Computed values

GeSiC<sub>2</sub> in R3m by DFT (PBEsol) => V/N 11.5 Å^3/atom
MnPtNi<sub>2</sub> in P4/mmm by HSE06 hybrid DFT => V/N 13.3 Å^3/atom